With DFT-r2SCAN, we obtain for Pd2AlO6 (#60) a shear modulus of 111 GPa and a Young's modulus of 283 GPa.
With DFT-r2SCAN, we obtain for Co4GaGe3 (#146) a shear modulus of 92 GPa and a Young's modulus of 234 GPa.
Calculations on AcAl2 (#227) with DFT-r2SCAN yield a shear modulus of 45 GPa and a Young's modulus of 108 GPa.
With DFT-r2SCAN, we obtain for K2Sc12Ge3PS11 (#40) a shear modulus of 38 GPa and a Young's modulus of 95 GPa.
With DFT-r2SCAN, we obtain for W16Mo15Os (Immm) a shear modulus of 142 GPa and a Young's modulus of 367 GPa.
With r2SCAN+U, we obtain for V2Mo3O12 (#29) a shear modulus of 31 GPa and a Young's modulus of 79 GPa.
Calculations on α-vanadyl sulfate (#85) with r2SCAN+U+rVV10 yield a shear modulus of 57 GPa and a Young's modulus of 131 GPa.
Calculations on Mg2HfV2O6 (#62) with r2SCAN+U yield a shear modulus of 95 GPa and a Young's modulus of 237 GPa.
Calculations on SrLu2Y9Zn2S10 (#129) with DFT-r2SCAN yield a shear modulus of 52 GPa and a Young's modulus of 130 GPa.
With DFT-r2SCAN, we obtain for Nb9O (#229) a shear modulus of 48 GPa and a Young's modulus of 134 GPa.
Calculations on Sn4Sb3 (#166) with r2SCAN+rVV10 yield a shear modulus of 30 GPa and a Young's modulus of 74 GPa.
With r2SCAN+rVV10, we obtain for Ga5O6N (C2/m) a shear modulus of 71 GPa and a Young's modulus of 186 GPa.
Calculations on NaCoAl4 (#51) with DFT-r2SCAN yield a shear modulus of 40 GPa and a Young's modulus of 101 GPa.
Calculations on Hf3Ir2CuInSb2 (#44) with DFT-r2SCAN yield a shear modulus of 73 GPa and a Young's modulus of 188 GPa.
With DFT-r2SCAN, we obtain for LiMgTaO4 (P4122) a shear modulus of 55 GPa and a Young's modulus of 143 GPa.
Calculations on NaLi3Mg4Sb4O16 (#5) with DFT-r2SCAN yield a shear modulus of 59 GPa and a Young's modulus of 150 GPa.
Calculations on Sc2ReSi2 (#12) with DFT-r2SCAN yield a shear modulus of 71 GPa and a Young's modulus of 180 GPa.
With DFT-r2SCAN, we obtain for SrY11Zn2S10 (#129) a shear modulus of 52 GPa and a Young's modulus of 129 GPa.
With DFT-r2SCAN, we obtain for K2SrCu4O8 (Immm) a shear modulus of 22 GPa and a Young's modulus of 59 GPa.
Calculations on Sc2FeRu2Al (#63) with DFT-r2SCAN yield a shear modulus of 49 GPa and a Young's modulus of 132 GPa.
Calculations on Co7Te3O20 (P2/m) with r2SCAN+U yield a shear modulus of 119 GPa and a Young's modulus of 300 GPa.
With r2SCAN+rVV10, we obtain for indium monotelluride (InTe) (#160) a shear modulus of 13 GPa and a Young's modulus of 34 GPa.
Calculations on Er3SiSe2 (#71) with DFT-r2SCAN yield a shear modulus of 55 GPa and a Young's modulus of 134 GPa.
Calculations on γ''-NbNi3 with DFT-r2SCAN yield a shear modulus of 97 GPa and a Young's modulus of 254 GPa.